K2 Pd1 Pt1 in P-4m2 by optB86b-vdW → density 4.79 g/cm³, states at Fermi level 0.68 per eV per atom
Br3 Cl2 Na3 O4 in C2/m by DFT-r2SCAN → density 2.88 g/cm³, energy above competing phases 277 meV/atom, cohesive energy 2.50 eV/atom
Al1 F4 Li1 in C2/m by DFT-r2SCAN → density 1.88 g/cm³, energy above competing phases 111 meV/atom, cohesive energy 4.99 eV/atom
In1 N3 Ti4 in P-6m2 by DFT-r2SCAN → density 6.12 g/cm³, energy above competing phases 7 meV/atom, cohesive energy 6.02 eV/atom, states at Fermi level 0.21 per eV per atom